Computed values

Calculations on ordered Rb0.5K0.5CaF3 (Fm-3m) with vdW-DF2 yield a bulk modulus of 51 GPa.

With PET-OMat-S (machine-learned potential), we obtain for ZrTiVN3 (P3m1) a bulk modulus of 245 GPa.

With MACE-MPA-0 (machine-learned potential), we obtain for CoFeP (Amm2) a bulk modulus of 198 GPa.

With DFT-PBEsol, we obtain for ordered AlP0.8As0.2 (I-4) a bulk modulus of 84 GPa.

Calculations on TiCrC2 (Fd-3m) with SevenNet-0 (machine-learned potential) yield a bulk modulus of 270 GPa.

Calculations on Ge5Si7 (P3m1) with PET-OMAD-S (machine-learned potential) yield a bulk modulus of 78 GPa.

Calculations on Ge2SiN4 (Fd-3m) with MACE-MPA-0 (machine-learned potential) yield a bulk modulus of 230 GPa.

With SevenNet-0 (machine-learned potential), we obtain for Cr7VN8 (P3m1) (remark: doubtful) a bulk modulus of 268 GPa.

With GFN1-xTB (tight binding), we obtain for Ga2AlPAs2 (Cm) a bulk modulus of 60 GPa.

With PET-OMAD-S (machine-learned potential), we obtain for WTa3N4 (P-3m1) a bulk modulus of 333 GPa.

Calculations on TiSrSi2 (Pmc21) with DFT-PBE yield a bulk modulus of 57 GPa.

With PET-OMat-S (machine-learned potential), we obtain for Ga2AgTi (P4/mmm) a bulk modulus of 103 GPa.

Calculations on SnCdSeTe (P3m1) with PET-MAD-S 1.6 (machine-learned potential) yield a bulk modulus of 32 GPa.

With SevenNet-0 (machine-learned potential), we obtain for Bi4Mg4YbEu (C2/m) a bulk modulus of 30 GPa.

Calculations on AgPdAl2 (Fm-3m) with PET-OMAD-S (machine-learned potential) yield a bulk modulus of 128 GPa.

With PET-OMat-S (machine-learned potential), we obtain for Nb6HfN7 (R-3m) a bulk modulus of 267 GPa.